time-dependent r2SCAN predicts that rhombohedral Sc$_2$RuZn$_3$ (R$\bar{3}$m, no. 166) has an energy loss at the strongest EEL peak by time-dependent density functional theory of 15.8 eV. time-dependent r2SCAN gives orthorhombic LaAlS$_3$ (Pnma, no. 62) an energy loss at the strongest EEL peak by time-dependent density functional theory of 22.2 eV. time-dependent r2SCAN predicts that hexagonal W$_2$ReB$_2$C$_2$ (P6$_3$mc, no. 186) has an energy loss at the strongest EEL peak by time-dependent density functional theory of 27.8 eV. time-dependent r2SCAN gives hexagonal Re$_5$RuB$_{12}$ (P$\bar{6}$2m, no. 189) an energy loss at the strongest EEL peak by time-dependent density functional theory of 27.4 eV. time-dependent r2SCAN gives B2 CeAl an energy loss at the strongest EEL peak by time-dependent density functional theory of 13.5 eV. time-dependent r2SCAN gives Re6RuOs (Pmm2) an energy loss at the strongest EEL peak by time-dependent density functional theory of 29.1 eV. time-dependent r2SCAN gives monoclinic Sr$_2$InIrO$_6$ (C2/m, no. 12) an energy loss at the strongest EEL peak by time-dependent density functional theory of 31.7 eV. time-dependent r2SCAN predicts that OsTc7N4 (R3m) has an energy loss at the strongest EEL peak by time-dependent density functional theory of 30.4 eV. time-dependent r2SCAN gives rhombohedral AlSi$_2$As (R3m, no. 160) an energy loss at the strongest EEL peak by time-dependent density functional theory of 16.4 eV. time-dependent r2SCAN gives MoRuB4 (Pmma) an energy loss at the strongest EEL peak by time-dependent density functional theory of 26.0 eV. time-dependent r2SCAN predicts that hexagonal LiB (lithium monoboride) (P6$_3$/mmc, no. 194) has an energy loss at the strongest EEL peak by time-dependent density functional theory of 14.3 eV. time-dependent r2SCAN gives trigonal Ag$_3$Zn$_5$Al$_3$ (P3m1, no. 156) an energy loss at the strongest EEL peak by time-dependent density functional theory of 15.4 eV.